{"compound": "Pt4CuAl", "space_group": "Cmmm", "method": "r2SCAN", "enthalpy of formation [eV per atom]": -0.5}
{"compound": "Y₅Ru₃", "space_group": "P6₃/mcm", "method": "r2SCAN", "enthalpy of formation [eV per atom]": -0.3}